epsilon-InSe
functional: HSE06 with spin–orbit coupling
undoped Seebeck coefficient (c, 900 K): -14 μV/K